Formula & Space group & Functional & Result \\
\hline
Ba$_3$CoSb$_2$O$_9$ & P6$_3$/mmc, #194 & r²SCAN+U & Ba root mean square displacement (1D RMSD) at 0 K 0.038 Å; Co root mean square displacement (1D RMSD) at 0 K 0.040 Å; Sb root mean square displacement (1D RMSD) at 0 K 0.030 Å; O root mean square displacement (1D RMSD) at 0 K 0.062 Å \\
bismuth magnesium iridium oxide BiMgIrO$_6$ & P$\bar{3}$1c, #163 & DFT (r2SCAN) & Bi root mean square displacement (1D RMSD) at 0 K 0.030 Å; Mg root mean square displacement (1D RMSD) at 0 K 0.055 Å; Ir root mean square displacement (1D RMSD) at 0 K 0.026 Å; O root mean square displacement (1D RMSD) at 0 K 0.054 Å \\
B2 NiGa & - & DFT (r2SCAN) & Ni root mean square displacement (1D RMSD) at 0 K 0.049 Å; Ga root mean square displacement (1D RMSD) at 0 K 0.041 Å \\
Ca2BN2H & Pnma & DFT (r2SCAN) & Ca root mean square displacement (1D RMSD) at 0 K 0.050 Å; B root mean square displacement (1D RMSD) at 0 K 0.059 Å; N root mean square displacement (1D RMSD) at 0 K 0.063 Å; H root mean square displacement (1D RMSD) at 0 K 0.143 Å \\
α-potassium octahydrotriborate & - & DFT (r2SCAN) & K root mean square displacement (1D RMSD) at 0 K 0.077 Å; B root mean square displacement (1D RMSD) at 0 K 0.086 Å; H root mean square displacement (1D RMSD) at 0 K 0.162 Å \\
Zn3SeS2 & Cc & DFT (r2SCAN) & Zn root mean square displacement (1D RMSD) at 0 K 0.047 Å; Se root mean square displacement (1D RMSD) at 0 K 0.041 Å; S root mean square displacement (1D RMSD) at 0 K 0.049 Å \\
γ-cobalt metavanadate & P$\bar{1}$, #2 & r²SCAN+U & Co root mean square displacement (1D RMSD) at 0 K 0.041 Å; V root mean square displacement (1D RMSD) at 0 K 0.038 Å; O root mean square displacement (1D RMSD) at 0 K 0.058 Å \\
SrCaAgBi & F-43m & r²SCAN+rVV10 & Sr root mean square displacement (1D RMSD) at 0 K 0.047 Å; Ca root mean square displacement (1D RMSD) at 0 K 0.059 Å; Ag root mean square displacement (1D RMSD) at 0 K 0.057 Å; Bi root mean square displacement (1D RMSD) at 0 K 0.038 Å \\
zinc vanadium oxide ZnVO$_3$ & P$\bar{1}$, #2 & r²SCAN+U & Zn root mean square displacement (1D RMSD) at 0 K 0.044 Å; V root mean square displacement (1D RMSD) at 0 K 0.038 Å; O root mean square displacement (1D RMSD) at 0 K 0.054 Å \\
C14 Laves phase HoRe$_2$ & - & DFT (r2SCAN) & Ho root mean square displacement (1D RMSD) at 0 K 0.030 Å; Re root mean square displacement (1D RMSD) at 0 K 0.028 Å \\
KSbO3 & Fd-3m & DFT (r2SCAN) & K root mean square displacement (1D RMSD) at 0 K 0.066 Å; Sb root mean square displacement (1D RMSD) at 0 K 0.028 Å; O root mean square displacement (1D RMSD) at 0 K 0.055 Å \\
NaY(CO3)F2 & Pnma & DFT (r2SCAN) & Na root mean square displacement (1D RMSD) at 0 K 0.069 Å; Y root mean square displacement (1D RMSD) at 0 K 0.036 Å; C root mean square displacement (1D RMSD) at 0 K 0.054 Å; O root mean square displacement (1D RMSD) at 0 K 0.069 Å; F root mean square displacement (1D RMSD) at 0 K 0.063 Å \\
Zn(AsF$_6$)F & Imma, #74 & DFT (r2SCAN) & Zn root mean square displacement (1D RMSD) at 0 K 0.048 Å; As root mean square displacement (1D RMSD) at 0 K 0.044 Å; F root mean square displacement (1D RMSD) at 0 K 0.071 Å \\
antiperovskite Sc$_3$SnC & - & DFT (r2SCAN) & Sc root mean square displacement (1D RMSD) at 0 K 0.044 Å; Sn root mean square displacement (1D RMSD) at 0 K 0.036 Å; C root mean square displacement (1D RMSD) at 0 K 0.055 Å \\
Ba$_2$SnOF$_6$ & Cc, #9 & DFT (r2SCAN) & Ba root mean square displacement (1D RMSD) at 0 K 0.038 Å; Sn root mean square displacement (1D RMSD) at 0 K 0.033 Å; O root mean square displacement (1D RMSD) at 0 K 0.062 Å; F root mean square displacement (1D RMSD) at 0 K 0.068 Å \\
magnesium nickel palladium fluoride MgNiPdF$_6$ & P4$_2$nm, #102 & r²SCAN+U & Mg root mean square displacement (1D RMSD) at 0 K 0.050 Å; Ni root mean square displacement (1D RMSD) at 0 K 0.040 Å; Pd root mean square displacement (1D RMSD) at 0 K 0.035 Å; F root mean square displacement (1D RMSD) at 0 K 0.062 Å \\
LaHBr$_2$ & P6$_3$/mmc, #194 & r²SCAN+rVV10 & La root mean square displacement (1D RMSD) at 0 K 0.036 Å; H root mean square displacement (1D RMSD) at 0 K 0.137 Å; Br root mean square displacement (1D RMSD) at 0 K 0.048 Å \\
dicalcium ruthenate (Ca$_2$RuO$_4$) & P2$_1$/c, #14 & DFT (r2SCAN) & Ca root mean square displacement (1D RMSD) at 0 K 0.051 Å; Ru root mean square displacement (1D RMSD) at 0 K 0.030 Å; O root mean square displacement (1D RMSD) at 0 K 0.059 Å \\
Ca$_3$Si$_9$B$_{36}$C & R3m, #160 & DFT (r2SCAN) & Ca root mean square displacement (1D RMSD) at 0 K 0.047 Å; Si root mean square displacement (1D RMSD) at 0 K 0.043 Å; B root mean square displacement (1D RMSD) at 0 K 0.051 Å; C root mean square displacement (1D RMSD) at 0 K 0.046 Å \\
Ca2MgPt2 & Immm & DFT (r2SCAN) & Ca root mean square displacement (1D RMSD) at 0 K 0.052 Å; Mg root mean square displacement (1D RMSD) at 0 K 0.057 Å; Pt root mean square displacement (1D RMSD) at 0 K 0.035 Å \\
Cs4PaO2(CO3)3 & C2/c & DFT (r2SCAN) & Cs root mean square displacement (1D RMSD) at 0 K 0.050 Å; Pa root mean square displacement (1D RMSD) at 0 K 0.034 Å; C root mean square displacement (1D RMSD) at 0 K 0.060 Å; O root mean square displacement (1D RMSD) at 0 K 0.075 Å \\
calcium magnesium titanium oxide CaMg$_2$Ti$_2$O$_7$ & Cmc2$_1$, #36 & DFT (r2SCAN) & Ca root mean square displacement (1D RMSD) at 0 K 0.047 Å; Mg root mean square displacement (1D RMSD) at 0 K 0.052 Å; Ti root mean square displacement (1D RMSD) at 0 K 0.040 Å; O root mean square displacement (1D RMSD) at 0 K 0.055 Å \\
manganese(II) bromide (MnBr$_2$) & P$\bar{3}$m1, #164 & r²SCAN+U+rVV10 & Mn root mean square displacement (1D RMSD) at 0 K 0.053 Å; Br root mean square displacement (1D RMSD) at 0 K 0.048 Å \\
yttrium copper zinc phosphide YCuZnP$_2$ & P3m1, #156 & DFT (r2SCAN) & Y root mean square displacement (1D RMSD) at 0 K 0.038 Å; Cu root mean square displacement (1D RMSD) at 0 K 0.050 Å; Zn root mean square displacement (1D RMSD) at 0 K 0.046 Å; P root mean square displacement (1D RMSD) at 0 K 0.047 Å \\